First-principles data

N diffusion in bulk W was studied in PBEsol (remark: the same calculation in r2SCAN missed its lab check), where its interstitial N hop barrier equals 0.76 eV.